Calculated properties

When hexagonal Nb₅Si₃ (at 4 GPa) is calculated with PBE, the lattice parameter a is 7.515 Å, the unit-cell edge length c is 5.234 Å, the crystallographic density D_x is 7.120 g/cm^3, the ⟨d_NN⟩ is 2.598 Å, the shortest Nb–X distance (X in the first shell) is 2.591 Å and the first-shell Nb bond distance (max.) is 3.245 Å. In experiments on Nb5Si3 (Mn5Si3 type, P63/mcm) at ambient pressure, a = 7.53 Å (carbon-stabilised). In experiments on Nb5Si3 (hexagonal, P63/mcm) at ambient pressure, the density is 7.05 g/cm³ (stabilized by carbon, nitrogen and boron). When Sn₅Si (P-3m1, #164) is calculated with PET-MAD-S 1.6 (machine-learned potential), the bulk modulus is 44 GPa. When NaPb3 (Pm-3m) is calculated with PBEsol (remark: doubtful), the average Fermi velocity is 6.060 10⁵ m/s. When ordered Sn₀.₂₅Ge₀.₇₅O (Pm, #6) is calculated with rev-vdW-DF2, the theoretical smallest direct gap is 1.663 eV. When BaSrF2Cl2 (Imma) (+1% uniaxial strain along [010], other dimensions held) is calculated with HSE06@PBE, the theoretical band-gap energy is 7.10 eV. When ordered Al₀.₅Ga₀.₅As (P-4m2, #115) (on the lattice of AlGaP2) is calculated with PBE, the min. optical phonon freq. at Γ (imag. as negative) is 61.93 cm-1, the direction-averaged optical dielectric constant is 10.43 and the n_avg (long-wavelength limit, mean over directions) is 3.229. When PdMg (P4/mmm, #123) is calculated with r²SCAN (remark: without LO-TO splitting), the highest optical phonon frequency at Γ is 253 cm-1. When Hf₃Sn (Fm-3m, #225) is calculated with PBE, the theoretical band-gap energy is 0.00 eV. When Cs₄MgAs₂Cl₁₂ (R-3m, #166) (+1% biaxial strain in the (10-10) plane) is calculated with PBEsol, the volume per atom is 29.2 Å³ per atom. We ran PBE on ScGa₂AlO₆ (R3, #146) and found that its lattice parameter a is 5.093 Å, its unit-cell edge length c is 13.58 Å, its crystallographic density D_x is 5.018 g/cm^3, its ⟨d_NN⟩ is 1.942 Å, its shortest Sc–X distance (X in the first shell) is 2.045 Å and its first-shell Sc bond distance (max.) is 2.204 Å. When Pt₈In₂Bi (P4/mmm, #123) is calculated with PET-OMAD-S (machine-learned potential), the enthalpy of formation is -0.26 eV per atom. When ordered Cd₀.₂₅Zn₀.₇₅O (Cm, #8) (+1% biaxial strain in the (100) plane) is calculated with PBEsol, the volume per atom is 13.0 Å³ per atom.